SrIn6 (P4/nbm)
functional: r2SCAN+rVV10
theoretical band gap: 0.00 eV

AgAlTeS (Cc)
functional: the study of doping limits (r2SCAN, against HSE06's band edges)
n-type doping limit below the conduction-band bottom: 1.05 eV
p-type doping limit above the valence-band top: 0.09 eV

ZrCuSiAs-type LaZnAsO
functional: r2SCAN
net magnetic moment: 0.00 μB per atom

HgCd4Te5 (I-4), neutral Te monovacancy
functional: r2SCAN+rVV10
change of the net moment by a vacancy: 0.00 μB

HfTi3O8 (P-1)
functional: r2SCAN+rVV10
density: 6.17 g/cm³
energy above competing phases: 40 meV/atom
cohesive energy: 7.15 eV/atom

MgSn(BO3)2 (R-3)
functional: DD-r2SCANH with spin-orbit coupling
theoretical band gap: 7.70 eV

Ag2GaBS4 (I-4)
functional: r2SCAN+rVV10
density: 4.76 g/cm³
energy above competing phases: 10 meV/atom
cohesive energy: 3.98 eV/atom

Dy2AlS (Cmcm)
functional: r2SCANh
remark: 4f levels left out
theoretical band gap: 0.00 eV

KCu2NbS4 (Ama2)
functional: r2SCAN
density-of-states mass of the electrons: 4.92 mₑ
density-of-states mass of the holes: 2.58 mₑ
electrons' least distance to the next band, among the states near their edge: 0.00 eV
electron mass in the lightest direction: 1.45 mₑ
electron mass in the heaviest direction: 25.71 mₑ
distance from the electrons' edge to the other spin's: 0.00 eV

Bi24SnGeO40 (P23)
functional: r2SCANh
volume: 16.1 Å³ per atom

SrAlSnH (P3m1)
functional: r2SCAN+rVV10
bulk modulus: 46 GPa

NaB3 (P4/mbm), Ge dopant on a B site
functional: a hydrogen-like model (on r2SCAN's band mass)
remark: a hydrogen-like estimate
defect's donor level, below the conduction-band bottom: 0.09 eV
defect's deepest level, from the nearer band edge: 0.09 eV

AgCuHgGeTe4(213) slab (I-4)
functional: r2SCAN
surface energy: 0.33 J/m²

VCrC2 (P4/mmm)
functional: PBEsol
formation energy: -0.21 eV per atom

Li5SbO5 (C2/m)
functional: r2SCAN+rVV10
formation energy: -2.04 eV per atom

Ba3Al3N5 (P-1)
functional: a learned potential, on slabs that it relaxed and DFT didn't
mean surface energy of the equilibrium shape, from slabs that a learned potential relaxed and DFT didn't: 0.94 J/m²
share of the equilibrium shape on its main form of face, from slabs that a learned potential relaxed and DFT didn't: 25 %
flatness of the equilibrium shape, from slabs that a learned potential relaxed and DFT didn't: 1.72
elongation of the equilibrium shape, from slabs that a learned potential relaxed and DFT didn't: 1.03
sphericity of the equilibrium shape, from slabs that a learned potential relaxed and DFT didn't: 0.87

Ag2CdZn (P4/mmm), neutral Zn vacancy, Zn-rich
functional: r2SCAN+rVV10
formation energy: 0.61 eV

Rb2TeCl4 (P4/mmm)
functional: r2SCAN+rVV10
formation energy: -1.59 eV per atom

NaMgP (P4/nmm), (001) surface
functional: r2SCAN
ionization potential: 3.04 eV

NiTeO4 (P21/c)
functional: HSE06
theoretical band gap: 2.56 eV

chalcopyrite CdSiAs2(110) slab (I-42d)
functional: r2SCAN+rVV10
semilocal electron affinity: 3.99 eV
semilocal ionisation energy: 5.14 eV
experiment: CdSiAs2 (chalcopyrite, I-42d): electron affinity 3.85 eV

Zn2HfO4 (P4122)
functional: the study of doping limits (r2SCAN, against HSE06's band edges)
p-type doping limit above the valence-band top: 1.85 eV
n-type doping limit below the conduction-band bottom: 0.72 eV
lower doping limit: 0.72 eV

Mn2TiO4 (P4322), ion: H, by: interstitial, directions: 3
functional: a learned potential (on structures that it relaxed and DFT didn't)
migration barrier for interstitial H in all three directions, by a learned potential: 0.541 eV

scheelite-type KTcO4 (I41/a), (001) surface
functional: band alignment (HSE06, as a correction to r2SCAN+rVV10)
remark: about 1.1 eV less on a face of like energy
limiting barrier from rutile TiO2 by HSE06: 0.38 eV
barrier for holes from rutile TiO2 by HSE06: 0.38 eV